First-principles data

compound, case, theory, remark, result
clean α-Al2O3(0001) slab, "Si atom (in H5Si2; bonded to 3 H and Si) of reacted Si2H6 (split into H5Si2 (on O) and H (on Al)), θ = 0.73 nm⁻²", r²SCAN ΔSCF on r²SCAN+rVV10 geometries, not checked against measurements; other products may be lower, "Si 2p3/2 core-level shift (CLS) from the line of Si with bonds to 3 H and to Si in gas-phase Si2H6 -0.35 eV; Si 2p3/2 BE shift due to initial-state effects (ref. Si bound to 3 H and Si in Si2H6 vapour) 0.89 eV; relaxation contribution to the Si 2p3/2 chemical shift, referenced to silicon bonded to 3 H and one Si in the free Si2H6 molecule -1.24 eV"
adsorbate-free Ir (111) facet, "Si atom (in C2H6Si; bonded to 2 C, and to 2 Ir of the surface) of the adsorbed product of the step SiMe3* → SiMe2* + Me* (earlier: SiMe3(NMe2) dissociates at its bond to NMe2), θ = 0.98 nm⁻²", PBEsol ΔSCF on r²SCAN+rVV10 geometries, not checked against measurements; the product may have lower forms, "core-level Si 2p3/2 binding-energy shift (relative to Si bonded to N and 3 C in gaseous SiMe3(NMe2), after adding the adsorbate-free surface's work function) -0.92 eV"
bare Mo(110), "Si atom (bonded to N and 3 C) of intact adsorbed SiMe3(NEt2), coverage 0.89 per nm²", RPBE ΔSCF on r²SCAN+rVV10 geometries, not checked against measurements; the hole is probably overscreened in this small cell, "core-level Si 2p3/2 binding-energy shift (relative to Si bonded to N and 3 C in gaseous SiMe3(NEt2), after adding the adsorbate-free surface's work function) 0.08 eV"
Si(100)-(2×1):H with H–Si–Si–H dimers, "Si atom (in C3H9Si; bonded to 3 C, and to Si of the surface) of the adsorbed product of the step Si-H* + SiMe3(NMe2) → Si-SiMe3* + HNMe2, θ = 0.85 nm⁻²", r²SCAN ΔSCF on r²SCAN+rVV10 geometries, not checked against measurements; the product may have lower forms, Si 2p3/2 core-level shift relative to Si bonded to N and 3 C in gas-phase SiMe3(NMe2) -1.36 eV; initial-state part of the Si 2p3/2 shift (relative to Si bonded to N and 3 C in gaseous SiMe3(NMe2)) 0.60 eV; final-state (screening) part of the Si 2p3/2 shift (relative to Si bonded to N and 3 C in gaseous SiMe3(NMe2)) -1.96 eV
amorphous HfO2 with 6.7 F per nm², "Si atom (bonded to N and 3 C) of intact adsorbed SiMe3(NMe2), coverage 0.84 per nm²", HSE06 ΔSCF on r²SCAN+rVV10 geometries, "not checked against measurements; one small patch, and a learned potential made the glass; the surface is metastable, as it has a lower form", Si 2p3/2 core-level shift relative to Si bonded to N and 3 C in gas-phase SiMe3(NMe2) 0.74 eV
α-cristobalite SiO2(101) surface with 4.9 single silanol groups per nm², "Si atom (in ClH2Si; bonded to 2 H and Cl, and to O of the surface) of the adsorbed product of the step O-SiMe3* + SiH2Cl2 → O-SiH2Cl* + SiMe3Cl (earlier: SiMe3(NMe2) binds at O-H and loses NMe2 as HNMe2), θ = 0.61 nm⁻²", HSE06 ΔSCF on r²SCAN+rVV10 geometries, not checked against measurements; the product may have lower forms, Si 2p3/2 BE shift relative to gas-phase SiH2Cl2 (Si bonded to 2 H and 2 Cl) -0.54 eV
0.25 ML O(hcp)/Ru(0001)-(2×2), "Si atom (bonded to 2 N and 2 C) of intact adsorbed SiMe2(NMe2)2, θ = 0.99 nm⁻²", PBEsol ΔSCF on r²SCAN+rVV10 geometries, not checked against measurements; the hole is probably overscreened in this small cell, "core-level Si 2p3/2 binding-energy shift (relative to Si bonded to 2 N and 2 C in gaseous SiMe2(NMe2)2, after adding the adsorbate-free surface's work function) 0.38 eV"